Simulation summary

GaCs3Se3 [P21/c] / r²SCAN+rVV10 / mean phonon frequency (Cs): 55 cm-1 / mean phonon frequency (Ga): 174 cm-1 / mean phonon frequency (Se): 117 cm-1
MgSbF6 [R-3] / DFT (r2SCAN) / mean phonon frequency: 252 cm-1 / Debye temperature of the mean phonon frequency: 484 K / widest phonon gap: 77 cm-1 / zero point energy: 46.9 meV/atom / isochoric specific heat at 298 K: 0.662 J/(g K)
pyrochlore Y2Ge2O7 [Fd-3m] / DFT (r2SCAN) / mean phonon frequency (Y): 188 cm-1 / mean phonon frequency (Ge): 278 cm-1 / mean phonon frequency (O): 476 cm-1
CuAsTe [Pnma] / DFT (r2SCAN) / mean phonon frequency: 138 cm-1 / Debye temperature of the mean phonon frequency: 264 K / widest phonon gap: 0 cm-1 / zero point energy: 25.6 meV/atom / isochoric specific heat at 298 K: 0.269 J/(g K)
Ba3ZnB5O10(PO4) (BZBP) [Pmn21] / DFT (r2SCAN) / mean phonon frequency (Ba): 98 cm-1 / mean phonon frequency (Zn): 185 cm-1 / mean phonon frequency (B): 891 cm-1 / mean phonon frequency (P): 638 cm-1 / mean phonon frequency (O): 527 cm-1
RuTiSr2O6 [I4/m] / DFT (r2SCAN) / mean phonon frequency: 317 cm-1 / Debye temperature of the mean phonon frequency: 609 K / widest phonon gap: 144 cm-1 / zero point energy: 59.0 meV/atom / isochoric specific heat at 298 K: 0.477 J/(g K)
GaZnON [Pmc21] / DFT (r2SCAN) / mean phonon frequency (Zn): 186 cm-1 / mean phonon frequency (Ga): 233 cm-1 / mean phonon frequency (O): 433 cm-1 / mean phonon frequency (N): 598 cm-1
Mg2MoO7Se [P21] / DFT (r2SCAN) / mean phonon frequency (Mg): 309 cm-1 / mean phonon frequency (Mo): 296 cm-1 / mean phonon frequency (Se): 257 cm-1 / mean phonon frequency (O): 447 cm-1
V5KS8 [Cm] / DFT (r2SCAN) / mean phonon frequency (K): 101 cm-1 / mean phonon frequency (V): 214 cm-1 / mean phonon frequency (S): 263 cm-1
Au2AgF12 [P-1] / r²SCAN+rVV10 / mean phonon frequency (Ag): 146 cm-1 / mean phonon frequency (Au): 191 cm-1 / mean phonon frequency (F): 321 cm-1
Nb2CS MAX phase [P63/mmc] / DFT (r2SCAN) / mean phonon frequency (Nb): 173 cm-1 / mean phonon frequency (C): 554 cm-1 / mean phonon frequency (S): 283 cm-1
Sn3TeSe8 [R-3m] / r²SCAN+rVV10 / mean phonon frequency (Sn): 125 cm-1 / mean phonon frequency (Te): 119 cm-1 / mean phonon frequency (Se): 134 cm-1
1T-hafnium(IV) sulfide [P-3m1] / r²SCAN+rVV10 / mean phonon frequency (Hf): 112 cm-1 / mean phonon frequency (S): 265 cm-1
Sr-celsian (strontium aluminosilicate) [C2/c] / DFT (r2SCAN) / mean phonon frequency (Sr): 112 cm-1 / mean phonon frequency (Al): 494 cm-1 / mean phonon frequency (Si): 602 cm-1 / mean phonon frequency (O): 508 cm-1
Cu3Er2RbS5 [Cmcm] / DFT (r2SCAN) / mean phonon frequency (Rb): 84 cm-1 / mean phonon frequency (Er): 107 cm-1 / mean phonon frequency (Cu): 102 cm-1 / mean phonon frequency (S): 247 cm-1
Cd2MgS3 [Imm2] / DFT (r2SCAN) / mean phonon frequency (Mg): 258 cm-1 / mean phonon frequency (Cd): 99 cm-1 / mean phonon frequency (S): 245 cm-1